short-circuited Pd(110)/Hf0.5Zr0.5O2(001)/Pd(110) capacitor with a polar Pca2_1 film, idealized single-domain stack with sharp interfaces, ordered alloy film of 8 cation planes, its in-plane lattice imposed on cubic close-packed Pd, polarization taken as the change from cubic fluorite by r2SCAN+rVV10 (remark: not checked against measurements; an electrode reconstructed) => ratio of the out-of-plane polarization in the middle of the film to that of the bulk 108 %
tungsten mononitride (space group Pm-3m, cubic), Os_{i} migration by r²SCAN (remark: not checked against measurements; a lower, disordered structure isn't counted) => true interstitial energy above the ground-state configuration on a host lattice site 0.25 eV
monoclinic hafnium(IV) oxide, substitutional Ba impurity at the Hf site neighboring a substitutional N impurity at the O site, ground-state structure at each charge state q by DD-r2SCAN (remark: not checked against measurements) => ε(3+/2+) − E_v 1.50 eV, pressure derivative of the (+3/+2) level position above the valence-band maximum -11 meV/GPa, pressure dependence of the (+3/+2) level depth below E_C, d(E_C − E_T)/dP 18 meV/GPa
gas-phase reaction of Al(CH3CH(CH3)O)(CH3)2 with HBr to form Al(CH3CH(CH3)O)(CH3)Br and CH4 by ωB97M-V//ωB97X-D3(BJ) => ΔH_rxn at 298 K -166.7 kJ mol⁻¹, Gibbs free energy of the products relative to the reactants at 100 °C and 1 bar -158.8 kJ mol⁻¹, Gibbs free energy of the products relative to the reactants at 200 °C and 1 bar -156.6 kJ mol⁻¹, Gibbs free energy of the products relative to the reactants at 300 °C and 1 bar -154.2 kJ mol⁻¹, Gibbs free energy of the products relative to the reactants at 400 °C and 1 bar -151.7 kJ mol⁻¹